Computed values

At the PBEsol level, MgHfTiO5 (Cmc21) (remark: doubtful: two programs disagree under PBEsol) shows an imaginary refractive index (193 nm) of 1.109.